Computed values

MgMoF6 (R-3), In substituting for Mo, 1 in 4
functional: TM
remark: doubtful: the average over energy may be far from the value at the Fermi level itself, and can even change the other way
density of states within about 0.4 eV of the Fermi level: 0.297 states/eV per atom

Mg3RhPd2Ga3 (P-62m), lithium substitutional on magnesium, 1 of 9 replaced
functional: r²SCAN
density of states within about 0.4 eV of the Fermi level: 0.393 states/eV per atom